Simulation summary

Formula	Symmetry	Case	Functional	Result
Ta2Co	I4/mcm	Ge(Ta) defect, substitution level 1/16	SOGGA	DOS within ~0.4 eV of EF 0.931 states/eV per atom
Ni2CuIn(100) surface	I-4m2	9.3 Å slab	HSE06	electron work function 4.32 eV